DFT results

r²SCAN+rVV10 run on amorphous GeO2, reaction Ge-O + HBr → Ge-Br + H-O of one molecule with one Ge-O bond, at one 1.75 Å bond picked for a low transition state, with the attacked Ge bonded to 4 O, and the leaving O to 2 Ge at an angle of 127° to the bond, at the transition state (remark: a learned potential made the glass; the highest of 2 saddles) finished: imaginary wavenumber with the rest of the glass held still = 67 cm-1, distance from the attacked Ge to the leaving O = 1.83 Å, distance from the attacked Ge to the molecule's Br = 3.00 Å, distance from the molecule's Br to the transferred H = 1.75 Å, distance from the leaving O to the transferred H = 1.15 Å
r²SCAN+rVV10 run on Zn2SiO4 in the amorphous state, reaction Zn-O + CH3OH → Zn-OCH3 + H-O of one molecule with one Zn-O bond, at one 2.11 Å bond picked as typical, with the attacked Zn bonded to 4 O, and the leaving O to 1 Si and 3 Zn at angles of 83°, 85° and 125° to the bond, at the transition state (remark: a learned potential made the glass; other bonds change too; a higher saddle may lie on the way) finished: imaginary wavenumber with the rest of the glass held still = 143 cm-1, distance from the attacked Zn to the leaving O = 2.82 Å, distance from the attacked Zn to the molecule's O = 2.05 Å, distance from the molecule's O to the transferred H = 1.27 Å, distance from the leaving O to the transferred H = 1.13 Å
r²SCAN+rVV10 run on amorphous Si4O5N2, reaction Si-O + H2 → Si-H + H-O of one molecule with one Si-O bond, at one 1.65 Å bond picked for a low transition state and for a low product, with the attacked Si bonded to 2 O and 2 N, and the leaving O to 2 Si at an angle of 91° to the bond, at the transition state (remark: a learned potential made the glass; other bonds change too) finished: imaginary wavenumber with the rest of the glass held still = 1108 cm-1, distance from the attacked Si to the leaving O = 1.86 Å, distance from the attacked Si to the molecule's attacking H = 1.66 Å, distance from the molecule's attacking H to the transferred H = 0.99 Å, distance from the leaving O to the transferred H = 1.29 Å
r²SCAN+rVV10 run on CaMgSi2O6 in the amorphous state, reaction Ca-O + H2 → Ca-H + H-O of one molecule with one Ca-O bond, at one 2.31 Å bond picked for a low transition state, with the attacked Ca bonded to 6 O, and the leaving O to 1 Si and 2 Ca at angles of 108° and 132° to the bond, at the transition state (remark: a learned potential made the glass; other bonds change too; the attacked bond doesn't fully break) finished: imaginary wavenumber with the rest of the glass held still = 123 cm-1, distance from the attacked Ca to the leaving O = 2.53 Å, distance from the attacked Ca to the molecule's attacking H = 2.40 Å, distance from the molecule's attacking H to the transferred H = 1.75 Å, distance from the leaving O to the transferred H = 1.00 Å
r²SCAN+rVV10 run on SiOCN glass (H atomic fraction 11%, model stoichiometry Si40O40N18C10H14), reaction Si-O + CH3OH → Si-OCH3 + H-O of one molecule with one Si-O bond, at one 1.68 Å bond picked for a low product, with the attacked Si bonded to 2 O, 1 N and 1 C, and the leaving O to 2 Si at an angle of 153° to the bond, at the transition state (remark: the glass is a bond-switching model) finished: imaginary wavenumber with the rest of the glass held still = 161 cm-1, distance from the attacked Si to the leaving O = 2.24 Å, distance from the attacked Si to the molecule's O = 1.87 Å, distance from the molecule's O to the transferred H = 1.03 Å, distance from the leaving O to the transferred H = 1.42 Å
r²SCAN+rVV10 run on Al3O3N in the amorphous state, reaction Al-N + H2 → Al-H + H-N of one molecule with one Al-N bond, at one 1.93 Å bond picked for a low product, with the attacked Al bonded to 2 O and 2 N, and the leaving N to 4 Al at angles of 100°, 107° and 107° to the bond, at the transition state (remark: a learned potential made the glass; other bonds change too) finished: imaginary wavenumber with the rest of the glass held still = 700 cm-1, distance from the attacked Al to the leaving N = 2.70 Å, distance from the attacked Al to the molecule's attacking H = 1.81 Å, distance from the molecule's attacking H to the transferred H = 0.89 Å, distance from the leaving N to the transferred H = 1.47 Å
r²SCAN+rVV10 run on porous carbon-doped oxide (SiCOH) with a methyl-to-silicon ratio of 2:3 (Si27C18O45H54 supercell), reaction Si-CH3 + HBr → Si-Br + CH4 of one molecule with one Si-CH3 bond, at one 1.84 Å bond picked as typical, with the attacked Si bonded to 3 O and 1 C, and the leaving C to 3 H and 1 Si at angles of 110°, 110° and 112° to the bond, at the transition state (remark: the glass is a bond-switching model) finished: imaginary wavenumber with the rest of the glass held still = 219 cm-1, distance from the attacked Si to the leaving C = 2.28 Å, distance from the attacked Si to the molecule's Br = 2.93 Å, distance from the molecule's Br to the transferred H = 2.05 Å, distance from the leaving C to the transferred H = 1.20 Å
r²SCAN+rVV10 run on amorphous GeSe2, reaction Ge-Se + HBr → Ge-Br + H-Se of one molecule with one Ge-Se bond, at one 2.65 Å bond picked as typical, with the attacked Ge bonded to 3 Se, and the leaving Se to 3 Ge at angles of 97° and 105° to the bond, at the transition state (remark: a learned potential made the glass; the attacked bond doesn't fully break) finished: imaginary wavenumber with the rest of the glass held still = 109 cm-1, distance from the attacked Ge to the leaving Se = 2.97 Å, distance from the attacked Ge to the molecule's Br = 2.91 Å, distance from the molecule's Br to the transferred H = 1.46 Å, distance from the leaving Se to the transferred H = 2.67 Å
r²SCAN+rVV10 run on amorphous Y2O3, reaction Y-O + H2 → Y-H + H-O of one molecule with one Y-O bond, at one 2.29 Å bond picked for a low transition state, with the attacked Y bonded to 6 O, and the leaving O to 3 Y at angles of 104° and 151° to the bond, at the transition state (remark: a learned potential made the glass; the attacked bond doesn't fully break) finished: imaginary wavenumber with the rest of the glass held still = 287 cm-1, distance from the attacked Y to the leaving O = 2.42 Å, distance from the attacked Y to the molecule's attacking H = 2.47 Å, distance from the molecule's attacking H to the transferred H = 0.87 Å, distance from the leaving O to the transferred H = 1.44 Å
r²SCAN+rVV10 run on La2Si2O7 in the amorphous state, reaction La-O + NH3 → La-NH2 + H-O of one molecule with one La-O bond, at one 2.64 Å bond picked as typical, with the attacked La bonded to 8 O, and the leaving O to 1 Si and 3 La at angles of 94°, 98° and 113° to the bond, at the transition state (remark: a learned potential made the glass; other bonds change too; the attacked bond doesn't fully break; a higher saddle may lie on the way) finished: imaginary wavenumber with the rest of the glass held still = 200 cm-1, distance from the attacked La to the leaving O = 2.77 Å, distance from the attacked La to the molecule's N = 2.50 Å, distance from the molecule's N to the transferred H = 2.15 Å, distance from the leaving O to the transferred H = 0.98 Å
r²SCAN+rVV10 run on TeO2 in the amorphous state, reaction Te-O + H2O → Te-OH + H-O of one molecule with one Te-O bond, at one 2.13 Å bond picked for a low transition state, with the attacked Te bonded to 4 O, and the leaving O to 2 Te at an angle of 112° to the bond, at the transition state (remark: a learned potential made the glass; a higher saddle may lie on the way) finished: imaginary wavenumber with the rest of the glass held still = 142 cm-1, distance from the attacked Te to the leaving O = 3.10 Å, distance from the attacked Te to the molecule's O = 2.42 Å, distance from the molecule's O to the transferred H = 1.16 Å, distance from the leaving O to the transferred H = 1.26 Å